Simulation summary

- NaBi4Mg2O4F9 [Cc]: a calculation of effective masses (r²SCAN on HSE06's structure, without spin-orbit coupling) energy separation between the CBM and the opposite-spin conduction band edge 0.00 eV, energy separation to the next conduction band at the CBM 0.19 eV, minimum splitting between the top two valence bands near the VBM 0.17 eV, hole effective mass in the lightest direction 5.70 m_0, splitting between the spin-up and spin-down valence band maxima 0.00 eV, energy separation to the next band at the valence band maximum 0.18 eV
- orthorhombic bismuth(III) oxide (Bi2O3) [Pccn, #56]: a calculation of effective masses (r²SCAN on HSE06's structure, without spin-orbit coupling) energy separation between the CBM and the opposite-spin conduction band edge 0.00 eV, energy separation to the next conduction band at the CBM 0.57 eV, minimum splitting between the top two valence bands near the VBM 0.12 eV, hole effective mass in the lightest direction 0.68 m_0, largest principal effective mass of holes 3.58 m_0, splitting between the spin-up and spin-down valence band maxima 0.00 eV